- 4H-CSi, Cl substitutional on C paired with a Si-site vacancy, 4H polytype, charge +1, spin 1, on the hexagonal site of Si and the quasi-cubic site of C, about Cs symmetry, nucleus: C with 3 Si at 1.83 to 1.84 Å, with the most spin, mean of 2 alike: PBEsol on HSE06 geometries A$_{iso}$(¹³C) 44.4 MHz, anisotropic ¹³C HFC A$_{aniso}$ (A∥ = A$_{iso}$ + 2A_aniso) 21.2 MHz, N↑ − N↓ in the atom's Voronoi cell 0.494 electrons